Simulation summary

crystal; functional; interface energy [J/m²]
RhGe/6H-SiC(000-1) metal-semiconductor junction; DFT-r2SCAN; 1.53
Nb5Si3/Si(111) metal-semiconductor junction; DFT-r2SCAN; 1.29